W₆GeSi (Pm-3, No. 200) was studied in SevenNet-0 (machine-learned potential), where its VRH shear modulus G equals 81.09 GPa, its Hill Young's modulus EH equals 222.0 GPa, its elastic stiffness coefficient c11 equals 500.1 GPa, its elastic stiffness coefficient c12 equals 172.7 GPa, its elastic stiffness coefficient c44 equals 48.56 GPa and its Poisson's ratio (Hill) equals 0.369.

BaSn2Te3 (P-3m1) was studied in MACE-MPA-0 (machine-learned potential), where its VRH shear modulus G equals 18.44 GPa, its Hill Young's modulus EH equals 46.78 GPa, its elastic stiffness coefficient c11 equals 57.79 GPa, its elastic stiffness coefficient c12 equals 18.49 GPa, its elastic stiffness coefficient c13 equals 25.56 GPa and its elastic stiffness coefficient c33 equals 48.40 GPa.

In₆AlAs₆Bi (R3m, No. 160) was studied in DFT-PBEsol, where its VRH shear modulus G equals 25.05 GPa, its Hill Young's modulus EH equals 64.96 GPa, its elastic stiffness coefficient c11 equals 92.07 GPa, its elastic stiffness coefficient c12 equals 35.74 GPa, its elastic stiffness coefficient c13 equals 30.90 GPa and its elastic stiffness coefficient c33 equals 100.2 GPa.

InGa₄As₂Sb₃ (R3m, No. 160) was studied in PET-OMat-S (machine-learned potential), where its VRH shear modulus G equals 28.31 GPa, its Hill Young's modulus EH equals 70.77 GPa, its elastic stiffness coefficient c11 equals 89.87 GPa, its elastic stiffness coefficient c12 equals 28.93 GPa, its elastic stiffness coefficient c13 equals 22.46 GPa and its elastic stiffness coefficient c33 equals 97.19 GPa.

CaZn₂Al (R-3m, No. 166) was studied in PET-OMAD-S (machine-learned potential), where its VRH shear modulus G equals 31.19 GPa, its Hill Young's modulus EH equals 77.29 GPa, its elastic stiffness coefficient c11 equals 122.2 GPa, its elastic stiffness coefficient c12 equals 42.43 GPa, its elastic stiffness coefficient c13 equals 10.49 GPa and its elastic stiffness coefficient c33 equals 87.89 GPa.

Within DFT-PBEsol, PbGeSi6 (Amm2) is found to have a VRH shear modulus G of 45.02 GPa, a Hill Young's modulus EH of 112.7 GPa, a Poisson's ratio (Hill) of 0.251, a polycrystalline longitudinal elastic wave velocity vl of 5.701 km s⁻¹, an aggregate shear-wave velocity VS of 3.285 km s⁻¹ and a Debye temperature (elastic) of 385.8 K.

Within PET-OMat-S (machine-learned potential), TaTiRu₄Rh₂ (P4/mmm, No. 123) is found to have a VRH shear modulus G of 107.0 GPa, a Hill Young's modulus EH of 280.2 GPa, an elastic stiffness coefficient c11 of 415.1 GPa, an elastic stiffness coefficient c12 of 128.4 GPa, an elastic stiffness coefficient c13 of 202.1 GPa and an elastic stiffness coefficient c33 of 318.2 GPa.

Within PET-OMAD-S (machine-learned potential), HfZr₃Au₈ (Immm, No. 71) is found to have a VRH shear modulus G of 38.45 GPa, a Hill Young's modulus EH of 106.6 GPa, a Poisson's ratio (Hill) of 0.386, a polycrystalline longitudinal elastic wave velocity vl of 3.659 km s⁻¹, an aggregate shear-wave velocity VS of 1.576 km s⁻¹ and a Debye temperature (elastic) of 201.8 K.